Computed values

## Na<sub>3</sub>PO<sub>4</sub> in P2<sub>1</sub>, #4
r2SCAN results
mean atomic volume: 12.6 Å³ per atom

## YNi<sub>4</sub>Cu in P6/mmm, #191
r2SCAN results
mean atomic volume: 13.4 Å³ per atom